First-principles data

When substitutional tin on the aluminum site in AlNbZrC in P-3m1 (1 in every 8 substituted) is calculated with rev-vdW-DF2, the density of states within about 0.4 eV of the Fermi level is 0.378 states/eV per atom.

We ran GGA-PBEsol on Nb substituting for Hf (6-fold site) in Hf2Rh in Fd-3m (1 in 16) and found that its density of states within about 0.4 eV of the Fermi level is 0.970 states/eV per atom.